CaLaAlO4 (I4mm); LDA; cell volume per atom 11.6 A^3/atom
Ge2BiSbTe5 (R3m), at 3 gigapascals; rev-vdW-DF2 (remark: doubtful: the gap is so narrow that the bands may be crossed or inverted); calculated VBM–CBM gap 0.03 eV
Al2NP (P3m1), under biaxial strain of -1% in the (0001) plane; PBEsol (remark: without LO-TO splitting); highest Γ-point phonon frequency 643 cm⁻¹
InGaAl2O6 (R3), at 5 gigapascals; PBEsol; harmonic average of the effective mass of holes over crystal directions 1.772 m_0
CoWP (Pnma), under biaxial strain of +1.5% in the (001) plane; PBE; lattice parameter along the a axis 5.876 angstrom; unit cell dimension b 3.810 angstrom; cell parameter along the c axis 6.665 angstrom; ρ 12.19 g/cm3; average nearest-neighbor distance 2.259 angstrom; smallest first-neighbour distance of tungsten 2.373 angstrom
Fe5Co6Pt2Ni (P4mm), uniaxial [110] strain of +3%, laterally clamped; PBEsol; net magnetic moment μ 1.81 μ_B/atom
TiAl (P4/nmm), ε_[100] = -1.5%, uniaxial; PBEsol; density of electronic states g(E) within roughly 0.2 eV on either side of the Fermi level 0.912 states/eV per atom; average Fermi velocity 2.690 10⁵ m/s; energy difference ΔE with respect to the unstrained lattice 2.124 meV per atom; stress along the uniaxial loading direction (positive for tension) -2.695 GPa
MgCu2GeTe4 (I-4); PET-MAD-S 1.6 (machine-learned potential); cell volume per atom 28.5 A^3/atom